Calculated properties

Calculations on a 2D sheet of rhombohedral Ta2CSb2 [R-3m] (2-layer slab) with rVV10 yield a N(E) within ~0.2 eV of E_F of 0.436 states/eV per atom.